Bi2S3 in P-3m1 by r2SCAN+D4 → energy of formation -0.42 eV per atom [experiment: Bi2S3 (bismuthinite, Pnma): formation enthalpy -143.1 kJ/mol]
Ra2Pt in P-3m1 by DFT-r2SCAN → energy of formation -0.64 eV per atom
Pb2InNi3 in P6/mmm, hexagonal by DFT-r2SCAN → energy of formation 0.01 eV per atom
CaAuBi in P-62m by DFT-r2SCAN → energy of formation -0.69 eV per atom
GaInTe5 in I-4, tetragonal by r2SCAN+rVV10 → energy of formation -0.29 eV per atom
RbPd2As2 in Cmcm by r2SCAN+rVV10 → energy of formation -0.52 eV per atom
Ti3K5O6F5 in P2_1, monoclinic by r2SCAN+rVV10 → energy of formation -3.15 eV per atom
Ta2SrNa2O7 in I4/mmm, tetragonal by DFT-r2SCAN → energy of formation -2.96 eV per atom
ScRbSe4 in P4/nbm, tetragonal by r2SCAN+rVV10 → energy of formation -1.23 eV per atom
ZnICl in P3_1, trigonal by r2SCAN+rVV10 → energy of formation -1.01 eV per atom
SrGeC3 in P6/mmm, hexagonal by DFT-r2SCAN → energy of formation -0.23 eV per atom
Mg2PtZn in Fm-3m by DFT-r2SCAN → energy of formation -0.55 eV per atom
VCs3S4 in Pnma, orthorhombic by r2SCAN+rVV10 → energy of formation -1.45 eV per atom
Sn4O9P2 in I4_1/a, tetragonal by r2SCAN+rVV10 → energy of formation -1.84 eV per atom
NbTaBaO6 in P2/m, monoclinic by DFT-r2SCAN → energy of formation -3.20 eV per atom
CsCl-type cesium bromide in Pm-3m, cubic by DFT-r2SCAN → energy of formation -2.03 eV per atom [experiment: formation enthalpy -405.4 kJ/mol (298.15 K)]